[hybrid DFT (HSE06)] diamond cubic silicon in Fd-3m, no. 227, scandium at a substitutional site (ScSi), charge state 0, total spin 1/2, point group approx. Cs (remark: sensitive to the k-mesh): spin population summed over all Sc atoms = 0.18 electrons, spin population summed over all Si atoms = 0.82 electrons